Calculations on interstitially incorporated H close to where an amorphous Al2O3 film meets bixbyite-phase In2O3(001) (interface 1, 2.1 Å deep in bixbyite In2O3, binds 1 O when in charge state +1 and 1 In when in charge state -1) with HISS (remark: one site in one model; a metastable level in HSE06; not converged with the cell's size; the same calculation in HSE06 missed its lab check) yield a 0/-1 transition level above the VBM of bixbyite In2O3 of 2.67 eV.